CoIrCl6 [C2, No. 5], sheet, 1 layer
functional: rev-vdW-DF2
E_f: -0.68 eV/atom

Ge2Si3C3Sn2 [R3m, No. 160]
functional: r2SCAN meta-GGA
E_f: 0.47 eV/atom

RbH2PO4 (RDP) [P2_1/m, No. 11]
functional: AM05
E_f: -1.88 eV/atom
measured: RbH2PO4 (I-42d): formation enthalpy -1569.7 kJ/mol (298 K)

CaAgZn [C2/m, No. 12]
functional: optB88-vdW
remark: doubtful: it includes the strain energy of another functional's geometry
E_f: -0.37 eV/atom

SnSi2CGe2 [Cm, No. 8]
functional: DFT (PBEsol)
E_f: 0.34 eV/atom

PbSiAs2 [R3m, No. 160], sheet, 1 layer
functional: PET-OMat-S+D3(BJ) (machine-learned potential)
E_f: 0.20 eV/atom

Cd2MgSe3 [I-4m2, No. 119]
functional: PBE+D3(BJ)
remark: doubtful: it includes the strain energy of another functional's geometry
E_f: -0.76 eV/atom

FePbGeTaO6 [F-43m]
functional: RPBE
remark: doubtful: it includes the strain energy of another functional's geometry
E_f: -1.35 eV/atom

Pt2NiPd2 [Cm, No. 8]
functional: PET-OMat-S (machine-learned potential)
E_f: -0.03 eV/atom

beta-molybdic oxide [P2_1/c, No. 14]
functional: DFT (PBEsol)
remark: doubtful
E_f: -1.98 eV/atom
measured: MoO3 (Pnma): formation enthalpy -746.1 kJ/mol (298 K)

LaPtInSi2 [Pmm2, No. 25]
functional: r2SCAN meta-GGA
remark: doubtful: it includes the strain energy of another functional's geometry
E_f: -0.70 eV/atom

CsKNaAlH6 [F-43m, No. 216]
functional: DFT-LDA
E_f: -0.31 eV/atom

GeHfSiO6 [P1]
functional: DFT (PBEsol)
E_f: -2.64 eV/atom

BaSrScTaO6 [F-43m]
functional: DFT-LDA
E_f: -3.73 eV/atom

SnSiO4 [Fmmm, No. 69]
functional: TPSS
remark: doubtful: it includes the strain energy of another functional's geometry
E_f: -2.06 eV/atom

In6Al2As5PSb2 [Imm2, No. 44]
functional: r2SCAN meta-GGA
E_f: -0.37 eV/atom

ReSTe [F-43m, No. 216]
functional: DFT (PBE)
E_f: -0.37 eV/atom

Al2PAs [P3m1, No. 156]
functional: AM05
remark: doubtful: it includes the strain energy of another functional's geometry
E_f: -0.45 eV/atom

BiSbSe3 [R3m, No. 160]
functional: revPBE+D3(BJ)
remark: doubtful: it includes the strain energy of another functional's geometry
E_f: -0.33 eV/atom

TiSnSe4 [P2/m]
functional: PET-OMat-S (machine-learned potential)
remark: doubtful: it includes the strain energy of another functional's geometry
E_f: -0.65 eV/atom

Sc3Al2N5 [Immm, No. 71]
functional: MACE-MPA-0+D3(BJ) (machine-learned potential)
E_f: -1.71 eV/atom

Ge2AsP, sheet
functional: MACE-MPA-0+D3(BJ) (machine-learned potential)
E_f: 0.10 eV/atom

Fe2Co2PtNi7 [Pmm2, No. 25]
functional: AM05
remark: doubtful: it includes the strain energy of another functional's geometry
E_f: -0.05 eV/atom

bulk Janus 3R-MoSSe
functional: DFT-LDA
E_f: -0.92 eV/atom

W2C (tungsten semicarbide) [Pbcn, No. 60]
functional: AM05
remark: doubtful: it includes the strain energy of another functional's geometry
E_f: -0.10 eV/atom
measured: W2C (phase not stated): formation enthalpy -6.3 kcal/mol (298 K, combustion calorimetry)

Sn9Si7 [Cm, No. 8]
functional: PET-OMat-S+D3(BJ) (machine-learned potential)
E_f: 0.15 eV/atom

Fe4Mn3Pt [P4/mmm, No. 123]
functional: optB88-vdW
remark: doubtful: it includes the strain energy of another functional's geometry
E_f: 0.08 eV/atom

PbSiGe2 [R3m, No. 160]
functional: DFT (PBE)
E_f: 0.22 eV/atom

In2Si2O7 (indium disilicate) [C2/m, No. 12]
functional: PBE+D3(BJ)
E_f: -2.25 eV/atom

Li2Ag2Sn2SbAs3 [Fmm2, No. 42]
functional: r2SCAN meta-GGA
remark: doubtful: it includes the strain energy of another functional's geometry
E_f: -0.22 eV/atom

BaLiTeF [P4/nmm, No. 129]
functional: DFT (PBEsol)
E_f: -2.33 eV/atom

Sn2SSe3 [P2_1/m, No. 11]
functional: r²SCAN+D3(BJ)
E_f: -0.47 eV/atom